Simulation summary

Crystal	Case	Method	Remark	E$_{FS}$ relative to neutral DB + HCl(g) [eV]
dangling bond on a silicon atom with two Si and one O nearest neighbors, in the vicinity of the HfO$_2$/Si(001) interface	0.4 Å into the Si from interface 1, the upper (001) face of Si against HfO2, total charge 0, reaction: Si• + HCl → Si-Cl + H	HSE06	one path at one site in one model; the released atom ends up bonded, not free; an end point may not be fully relaxed; the path dips below its end; the products have a lower arrangement; not checked against measurements	0.40